Simulation summary

gas-phase dissociation Pd(OH)(hfac) → Pd(hfac) + OH, hfac: hexafluoroacetylacetonato
functional: r2SCAN-D4//ωB97X-D3(BJ)
remark: not checked against measurements
dissociation energy at 0 K: 2.59 eV

W (Im-3m, #229), rhodium diffusion via vacancies, substitutional on the W site, paired with V_W
functional: PBEsol on r2SCAN geometries
remark: not checked against measurements
migration energy for three-dimensional diffusion: 1.70 eV
energy of the highest solute–vacancy exchange transition state above the lowest-energy solute–vacancy pair: 1.02 eV
vacancy–solute binding energy, positive for attraction: 0.61 eV

amorphous In-Ga oxide (In:Ga = 3:1), Ga atom (neighbours O at 1.86, 1.88, 1.90, 2.00 and 2.15 Å; nearest metal Ga at 2.96 Å; 2.19 Å from the defect) at an O vacancy (charge +2; the missing O was bonded to 3 In and 1 Ga; nearest metals In at 2.0 Å, In at 2.0 Å, Ga at 2.2 Å, In at 2.6 Å and Ga at 3.7 Å)
functional: r²SCAN
remark: not checked against measurements; a learned potential made the glass; without the cell's charged background, about 0.2 eV higher per unit of positive charge; with the core hole its sign may differ
initial-state Ga 1s core-level binding energy shift relative to the Ga average in the defect-free film: 0.11 eV
Ga 1s binding energy shift without final-state effects, relative to the same atom in the absence of the defect: 0.19 eV

amorphous In-Zn oxide (In:Zn = 5:1), O atom (bonded to 4 In; 3.40 Å from the defect) at interstitial H (charge -1; as H on metal; nearest metals In at 1.7 Å, In at 2.5 Å, In at 3.1 Å, In at 3.3 Å and In at 3.4 Å)
functional: r²SCAN
remark: such values missed their lab check; a learned potential made the glass; usually not the lowest form at this charge; includes a lasting rearrangement of the glass
C_Q (e²qQ/h) of ¹⁷O: 2.80 MHz
η_Q: 0.30